| Crystal | Space group | Theory | Remark | Result |
|---|---|---|---|---|
| FeSeI | I2_12_12_1 | r²SCAN | - | atomic volume 32 A^3/atom |
| Cs2MnI4 | I-42m | r2SCAN+rVV10 | the magnetic order is undecided | magnetic moment 0.7 μ_B/atom |